{"compound": "InGaZnO4 with an amorphous structure", "system": "O atom (bonded to 2 In and 2 Ga; 3.03 Å from the defect) at an O vacancy holding two H (charge 0; as two H on metals; the missing O was bonded to 2 In, 1 Ga and 1 Zn; nearest metals Ga at 2.1 Å, In at 2.2 Å, Zn at 2.3 Å, In at 2.5 Å and Zn at 3.2 Å)", "method": "r2SCAN meta-GGA", "remark": "not checked against measurements; a learned potential made the glass; with the core hole its sign may differ", "O 1s XPS binding energy shift (initial-state approximation) referenced to the mean of all O sites in the defect-free film [eV]": 0.24, "initial-state ΔBE(O 1s) vs. the same atom without the defect [eV]": 0.09}